Computed values

Within r2SCAN, monoclinic ZrCe2Ca3N6 (C2/m) is found to have an electron effective mass of 5.70 electron masses.
Within r²SCAN+U+rVV10, triclinic V2Te2O7F2 (P-1) is found to have an electron effective mass of 2.40 electron masses.
trigonal SnYCsBr6 (P312) was studied in r²SCAN+rVV10, where its electron effective mass equals 2.00 electron masses.
triclinic TiGaK2Cl6 (P-1) was studied in r²SCAN+U+rVV10, where its electron effective mass equals 11.00 electron masses.